DFT results

Calculations on tetragonal AlPS$_{4}$ [I$\bar{4}$] with DFT-PBEsol yield a static dielectric constant of 7.9.

Calculations on zincblende BP (-1.5% equibiaxial strain in (001)) with DFT-PBEsol yield a static dielectric constant of 9.5. As measured, unstrained BP (zincblende, F-43m) has a static permittivity of 11 (300 K).

Calculations on zinc-blende CdTe [F-43m] (at 3 GPa) with DFT-PBE (remark: doubtful) yield a static dielectric constant of 11.4. In the lab, CdTe (zincblende, F-43m) at ambient pressure shows a static permittivity of 10.2 (300 K).

With DFT-PBEsol, we obtain for tetragonal HfSnS$_{4}$ [I$\bar{4}$] a static dielectric constant of 9.4.

With DFT-PBEsol, we obtain for trigonal ScInGaN$_{3}$ [P3m1] a static dielectric constant of 47.0.

With DFT-PBEsol, we obtain for tetragonal CdInGaTe$_{4}$ [I$\bar{4}$] (remark: doubtful) a static dielectric constant of 13.8.

Calculations on K2O6BrCl [R3m] with DFT-PBEsol yield a static dielectric constant of 6.4.

With DFT-PBEsol, we obtain for trigonal BeZnS$_{2}$ [P3m1] a static dielectric constant of 8.1.

Calculations on monoclinic Na$_{2}$LiRh$_{3}$O$_{6}$ [C2/m] with DFT-PBEsol yield a static dielectric constant of 18.7.

Calculations on cubic In$_{3}$BP$_{4}$ [P$\bar{4}$3m] with DFT-PBEsol (remark: doubtful) yield a static dielectric constant of 16.2.

Calculations on monoclinic Cu$_{3}$Al$_{2}$InO$_{6}$ [C2/m] with DFT-PBEsol yield a static dielectric constant of 9.4.

With DFT-PBEsol, we obtain for trigonal GaBPSb [P3m1] (remark: doubtful) a static dielectric constant of 12.2.

Calculations on Nb3VFe4Sb4 [P-43m] with DFT-PBEsol (remark: doubtful) yield a static dielectric constant of 48.0.

With DFT-PBEsol, we obtain for tetragonal In$_{2}$AlPAs$_{2}$ [I$\bar{4}$m2] (remark: doubtful) a static dielectric constant of 15.3.

With DFT-PBEsol, we obtain for tetragonal GaAl$_{2}$P$_{2}$Sb [I$\bar{4}$m2] (remark: doubtful) a static dielectric constant of 13.0.

With DFT-PBEsol, we obtain for tetragonal HgAlGaS$_{4}$ [I$\bar{4}$] a static dielectric constant of 10.9.

With DFT-PBEsol, we obtain for diamond cubic Si [Fd-3m] (at 4.5 GPa) a static dielectric constant of 13.2. Experimentally, Si (diamond, Fd-3m) at ambient pressure has a static permittivity of 12.

With DFT-PBEsol, we obtain for trigonal ZrSiC$_{2}$ [P3m1] (remark: doubtful) a static dielectric constant of 23.4.

Calculations on trigonal YScN$_{2}$ [P3m1] with DFT-PBEsol yield a static dielectric constant of 16.7.

Calculations on cubic CsK$_{2}$P [Fm$\bar{3}$m] with DFT-PBEsol (remark: doubtful) yield a static dielectric constant of 24.8.

With DFT-PBEsol, we obtain for trigonal BeZn$_{2}$S$_{3}$ [P3m1] a static dielectric constant of 8.6.

Calculations on Cu3VSe4 [P-43m] with DFT-PBEsol (remark: doubtful) yield a static dielectric constant of 9.2.

With DFT-PBEsol, we obtain for monoclinic Na$_{3}$YLu$_{2}$S$_{6}$ [C2/m] a static dielectric constant of 13.3.

With DFT-PBEsol, we obtain for cubic K$_{8}$Se$_{3}$S [Pm$\bar{3}$m] a static dielectric constant of 6.2.